compound & case & functional & remark & ionization potential [eV] \\
\hline
Hf4ZrSe10 & 2D sheet, both in-plane lattice constants changed by +3% & r²SCAN & - & 6.22 \\
CrOCl (chromium(III) oxychloride) & 2D sheet & r²SCAN & - & 6.50 \\
SnInBiTe4 & 2D sheet & HSEsol & doubtful & 5.38 \\
CdBr2 (cadmium bromide) & 2D sheet, uniaxial strain of +1% in the sheet plane, transverse to the shortest primitive vector & LDA & - & 7.43 \\
Sn2SeTe & 2D sheet & HSE12s & - & 4.46 \\
NbSe2Cl2 & 2D sheet, uniaxial strain of +2% in the sheet plane, transverse to the shortest primitive vector & HSE12 & - & 6.09 \\
Pb2SSe & 2D sheet, both in-plane lattice constants changed by +0.8% & r²SCAN & doubtful & 4.61 \\
WMoS3Te & sheet, +3.2% biaxial strain in its plane & PBEsol & doubtful & 5.74 \\
ZnCl2 (zinc chloride) & 2D sheet & PBEsol+U & - & 7.83 \\
InSiTe3 & 2D sheet, both in-plane lattice constants changed by -3% & TASK & - & 5.19 \\
PtO2 (platinum dioxide) & 2D sheet & LDA & - & 7.10 \\
ScSbSe3 & 2D sheet, both in-plane lattice constants changed by +1.6% & HSE06 & doubtful & 6.66 \\